DFT results

r2SCAN meta-GGA run on BeBH4 (space group C2/m, #12) finished: calculated density = 0.68 g/cm^3, formation energy with respect to competing phases = 78 meV/atom, cohesive energy per atom = 3.27 eV atom⁻¹
r²SCAN+U run on Zn2FeScO5 (space group Pbam) finished: magnetic moment per atom = 0.00 μB per atom
r2SCAN meta-GGA run on Tl2MoO6 (space group P-1, #2) finished: magnetic moment per atom = 0.00 μB per atom
HSE06 hybrid DFT run on Ra6Bi2O11 (space group C2/c, #15) finished: calculated band-gap energy = 2.86 eV